DFT results

At the DFT-r2SCAN level, Dy3Na4S8Sm (R-3m) shows a nearest neighbours (Dy–S) of 2.75 Å, a nearest neighbours (Sm–S) of 2.79 Å and a nearest neighbours (Na–S) of 2.89 Å. According to DFT-r2SCAN, MnMoPt14 (P4/mmm) has a nearest neighbours (Mo–Pt) of 2.74 Å, a nearest neighbours (Pt–Pt) of 2.74 Å and a nearest neighbours (Mn–Pt) of 2.75 Å. At the DFT-r2SCAN level, HfRh2Zn (Fm-3m) shows a nearest neighbours (Hf–Rh) of 2.70 Å and a nearest neighbours (Rh–Zn) of 2.70 Å. According to r2SCAN+rVV10, C7H5NO5 (P-1) has a nearest neighbours (H–O) of 0.99 Å, a nearest neighbours (C–H) of 1.08 Å, a nearest neighbours (O–N) of 1.23 Å, a nearest neighbours (C–O) of 1.24 Å and a nearest neighbours (C–C) of 1.37 Å. According to DFT-r2SCAN, magnesium germanide (Mg2Ge) (P4/nmm) has a nearest neighbours (Mg–Ge) of 2.68 Å. According to DFT-r2SCAN, As2BaRh (Fmm2) has a nearest neighbours (Rh–As) of 2.45 Å, a nearest neighbours (As–As) of 2.46 Å and a nearest neighbours (Ba–As) of 3.30 Å. At the DFT-r2SCAN level, Ca2AgAu4Ga3 (P-4m2) shows a nearest neighbours (Au–Ga) of 2.48 Å, a nearest neighbours (Ag–Au) of 2.72 Å and a nearest neighbours (Ca–Au) of 3.26 Å. At the DFT-r2SCAN level, Na2O7Os2 (Imma) shows a nearest neighbours (Os–O) of 1.78 Å and a nearest neighbours (Na–O) of 2.27 Å.